Calculated properties

compound & system & theory & d$_{NN}$(Ta–N) at q = -1 [Å] & tantalum displacement from the lattice site in the -1 charge state [Å] & d$_{NN}$(Ta–N) at q = -2 [Å] & tantalum displacement from the lattice site in the -2 charge state [Å] \\
\hline
hexagonal BN & Ta substitutional on B (TaB) & DD-RSH-CAM & 1.97 & 1.27 & 2.01 & 1.38 \\